DFT results

formula & system & method & remark & Ti 2p XPS chemical shift relative to the defect-free host [eV] \\
\hline
anatase titanium dioxide & substitutional nickel on the titanium site, charge 0, atom: Ti with 6 O at 1.91 to 2.01 Å, 3.0 Å from the defect & PBEsol ΔSCF on r2SCAN geometries & such values missed their lab check, which had only other elements; metastable, as the same atoms form a lower defect & -0.10 \\